r2SCAN+D3(BJ) predicts that Na2LaYSe4 [P2/m] (remark: doubtful: it includes the strain energy of another functional's geometry) has an E_f of -2.02 eV atom⁻¹.
PBEsol predicts that CsCdP [P-6m2] has an E_f of -0.33 eV atom⁻¹.
LDA predicts that trigonal ordered VS0.5Te1.5 [P-3m1, trigonal] (remark: doubtful: it includes the strain energy of another functional's geometry) has an E_f of -0.44 eV atom⁻¹.
HSE06 predicts that monoclinic KTlS [P2_1/m, monoclinic] has an E_f of -0.79 eV atom⁻¹.
r2SCAN+rVV10 gives CaYLiS3 [C2/m] an E_f of -2.28 eV atom⁻¹.
r2SCAN+D3(BJ) gives rhombohedral ordered In0.75Ga0.25S [R3m, rhombohedral] an E_f of -0.75 eV atom⁻¹.
vdW-DF3-opt2 gives tetragonal BeCdGe2As4 [I-42m, tetragonal] (remark: doubtful: it includes the strain energy of another functional's geometry) an E_f of -0.07 eV atom⁻¹.
r2SCAN gives orthorhombic Ca7LaZn2 [Amm2, orthorhombic] an E_f of -0.05 eV atom⁻¹.
PBEsol+D3 gives K4AgCl5 [R-3m] an E_f of -1.99 eV atom⁻¹.
HSE06 gives orthorhombic Mo5Pt [Cmmm, orthorhombic] (remark: doubtful: it includes the strain energy of another functional's geometry) an E_f of 0.07 eV atom⁻¹.
AM05 predicts that monoclinic ordered ZnZr0.5Ti0.5N2 [P2/m, monoclinic] (remark: doubtful: it includes the strain energy of another functional's geometry) has an E_f of -0.78 eV atom⁻¹.
PBEsol predicts that trigonal Ta2CN [P-3m1, trigonal] has an E_f of -0.69 eV atom⁻¹.
LDA predicts that tetragonal PtPd2Mg [P4/mmm, tetragonal] has an E_f of -0.52 eV atom⁻¹.
MS-B86bl gives tetragonal MgHfN2 [I-42d, tetragonal] an E_f of -1.22 eV atom⁻¹.
PBEsol+D3(BJ) gives orthorhombic Rb4HCl3 [Cmmm, orthorhombic] (remark: doubtful: it includes the strain energy of another functional's geometry) an E_f of -1.63 eV atom⁻¹.
optB88-vdW predicts that InAl3AsSb3 [R3m] (remark: doubtful: it includes the strain energy of another functional's geometry) has an E_f of -0.23 eV atom⁻¹.